DFT results

Al3FeTi2 [R-3m, #166] / r2SCAN / net magnetization: 0.25 μB/atom
RhLa4Te3 [P2/c, #13] / r2SCAN+rVV10 (remark: the magnetic order is undecided) / net magnetization: 0.12 μB/atom
Dy3SrSi4 [P21/m, #11] / r2SCAN+rVV10 (remark: 4f moments left out) / net magnetization: 0.00 μB/atom
In14Sc15Cs2Te31 [R3, #146] / r2SCAN+rVV10 / net magnetization: 0.00 μB/atom
AgNi4Lu [F-43m, #216] / r2SCAN / net magnetization: 0.23 μB/atom
ScAlB2O6 [P2/c, #13] / r2SCAN / net magnetization: 0.00 μB/atom
CuLi5S3 [Imm2, #44] / HSE06 / net magnetization: 0.00 μB/atom
YSbB2F14 [C2221, #20] / r2SCAN / net magnetization: 0.00 μB/atom
VMg2O3 [I4/mmm, #139] / r2SCAN / net magnetization: 0.00 μB/atom
Ba3Si2O7 [P63/mmc, #194] / r2SCAN / net magnetization: 0.00 μB/atom
TaSr2N3 [Cmcm, #63] / r2SCAN / net magnetization: 0.00 μB/atom
MgCu3O4 [P42/m, #84] / r2SCAN+U / net magnetization: 0.00 μB/atom
Cr2K2AsS3 [R-3m, #166] / r2SCAN / net magnetization: 0.62 μB/atom
Hf8C4N3 [C2/m, #12] / r2SCAN+rVV10 / net magnetization: 0.00 μB/atom
Lu2Zr3C2O4 [P-3m1] / r2SCAN / net magnetization: 0.00 μB/atom
Ga7InO11F2 [C2/m, #12] / r2SCAN+rVV10 / net magnetization: 0.00 μB/atom
Ni5Ba4K2TeO18 [P-3m1, #164] / r2SCAN+U / net magnetization: 0.00 μB/atom
Cd2TeSe [Pmc21] / HSE06 / net magnetization: 0.00 μB/atom
NaB5C [P4mm, #99] / r2SCAN / net magnetization: 0.00 μB/atom
SnSc2Nd2SiO [C2/m, #12] / r2SCAN (remark: 4f moments left out) / net magnetization: 0.24 μB/atom
U2MnN3 [Immm, #71] / r2SCAN / net magnetization: 0.26 μB/atom
SnPb2In3Cu3 [P3m1, #156] / r2SCAN / net magnetization: 0.00 μB/atom
Zr3MgN4 [I4/mmm, #139] / r2SCAN / net magnetization: 0.00 μB/atom
TaMn8Si7N16 [I-4, #82] / r2SCAN / net magnetization: 0.03 μB/atom
PdBa2H4 [Pnma, #62] / r2SCAN+rVV10 / net magnetization: 0.00 μB/atom
Mn2Ga2C [P63/mmc] / r2SCAN (remark: the magnetic order is undecided) / net magnetization: 0.91 μB/atom
Al2Fe3Mn [Cmmm, #65] / r2SCAN / net magnetization: 1.71 μB/atom
PaLuO4 [Pmmn, #59] / r2SCAN / net magnetization: 0.00 μB/atom
Nb2N3 [Pnma, #62] / LDA / net magnetization: 0.00 μB/atom
MgTb2S4 [Fd-3m, #227] / r2SCAN (remark: 4f moments left out) / net magnetization: 0.00 μB/atom
Cu3PSe2S2 [P-421m] / r2SCAN / net magnetization: 0.00 μB/atom
BiNaK2O4 [P2/c, #13] / r2SCAN+rVV10 / net magnetization: 0.00 μB/atom